amorphous InGaZnO4 quenched at 270 K/ps, O atom (bonded to 1 In, 1 Ga and 1 Zn at 1.83 to 2.07 Å) (the lower in coupling of 2 such), defect-free, quenched sample 1 / HSE06 on r²SCAN geometries (remark: such values missed their lab check; a learned potential made the glass) / oxygen-17 quadrupolar coupling C_Q -6.00 MHz